r2SCAN on HSE06 geometries run on ordered Hf₀.₅Zr₀.₅O₂ (Pc), hydrogen interstitial, polar orthorhombic phase, Hf and Zr in alternate (001) planes, charge 0, spin 1/2, about C1 symmetry, nucleus: Zr with 7 O at 2.03 to 2.29 Å, 3.55 Å from the atom with the most spin (remark: hardly checked against measurements for such a metal; this charge is never the stable one; the orbital term is left out, and may be large; the isotropic part lacks core polarization; in a test radical the isotropic part was over 25% off the all-electron value) finished: axial ⁹¹Zr hyperfine coupling b (A∥ = a + 2b) = -0.66 MHz
r2SCAN on HSE06 geometries run on m-zirconium(IV) oxide, zirconium-site aluminum, charge 0, spin 1/2, about C1 symmetry, nucleus: Zr with 7 O at 2.04 to 2.30 Å, 4.77 Å from the atom with the most spin (remark: a lower, rearranged state exists; the isotropic part lacks core polarization; in a test radical the isotropic part was over 25% off the all-electron value) finished: axial ⁹¹Zr hyperfine coupling b (A∥ = a + 2b) = -0.60 MHz